Computed values

AgTa$_2$S$_4$ (P$\bar{3}$m1) by r2SCAN+rVV10 => 4d-projected electron count per Ag site in the occupied bands 9.9, centre of gravity of the occupied Ag 4d states with respect to the Fermi energy -4.42 eV, 5d-projected electron count per Ta site in the occupied bands 3.9, 3p-projected electron count per S site in the occupied bands 4.5, centre of gravity of the occupied S 3p states with respect to the Fermi energy -4.01 eV
PuNi$_2$Si$_2$ (I4/mmm) by DFT (r2SCAN) => interband contribution to ε$_2$ at 0.5 eV 36, interband contribution to ε$_2$ at 0.75 eV 54, interband contribution to ε$_2$ at 1 eV 32, interband contribution to ε$_2$ at 1.25 eV 28, interband contribution to ε$_2$ at 1.5 eV 19, interband contribution to ε$_2$ at 2 eV 10
Rh$_2$Pt$_8$Zn (C2/m) by DFT (r2SCAN) => avg. Bader charge (Rh) 0.24 e, avg. Bader charge (Pt) -0.16 e, avg. Bader charge (Zn) 0.80 e
CoNi$_2$ (C2/m) by DFT (r2SCAN) => ΔH$_f$ 0.01 eV per atom